gaseous tetraisopropoxohafnium (Hf(OiPr)4), O atom (bonded to C and Hf; one of 4 alike), isolated molecule
functional: PBEsol ΔSCF on r²SCAN+rVV10 geometries
remark: its lab check passed, but lacked some of these elements
O 1s core ionization energy (vacuum-level reference, calibrated using one measured peak): 536.52 eV
E_B(O 1s) − E_B(O 1s of O bonded to 2 H in gas-phase H2O): -3.38 eV

single GeS sheet adopting the SnS crystal structure, ε_xx = ε_yy = -1%, non-polar configuration with a and b of the polar phase
functional: LDA
remark: not checked against measurements
energy relative to the polar phase: 62.98 meV per 4-atom cell

dissociative electron capture by TaCl4(OAc) in the gas phase giving TaCl4 + OAc⁻
functional: PBE0-D3(BJ)//ωB97X-D3(BJ)
remark: not checked against measurements
thermochemical threshold E_th(0 K): 1.11 eV

the reaction SiH3N(C(CH3)(NCH3))(CH3)* → Me-amd* + SiH3* on Si-terminated CoSi2(111), Me-amd: N,N'-dimethylacetamidinate
functional: r²SCAN+rVV10//rev-vdW-DF2
remark: not checked against measurements
energy of reaction with all species adsorbed separately: -1.31 eV

gaseous WHCl3⁻, quartet, anion of: trichlorohydridotungsten
functional: PBE0-D3(BJ)//ωB97X-D3(BJ)
remark: the doublet is spin-contaminated, so the true gap may differ much
electronic energy of the doublet relative to the quartet: 0.44 eV

gas-phase reaction TiCp(NMe2)3 + H2O → TiCp(NMe2)2(OH) + HNMe2
functional: r²SCAN-D4//PBE0-D3(BJ)
remark: not checked against measurements; the barrier from the reactants' complex may be much higher
enthalpy of activation at 298 K (one step, relative to separated reactants): 12.9 kJ/mol

one Sc atom on a substrate-free 1T-PtSe2 single layer with an isolated Se vacancy in the upper atomic plane of Se, at the site where it settles coming from above, 47 atoms per repeat unit of the sheet
functional: r²SCAN+rVV10
HOMO energy relative to the vacuum level on the atom's side: -5.21 eV
bottom empty electronic level, measured from the vacuum level on the side where the atom sits: -5.13 eV

a-HfO2 slab with 6.7 surface OH per nm², benzotriazole adsorbed, simulation cell cross-section 1.19 nm²
functional: rev-vdW-DF2//r²SCAN+rVV10
remark: not checked against measurements; one patch of a glass that a learned potential made
molecular adsorption energy (negative if bound): -1.40 eV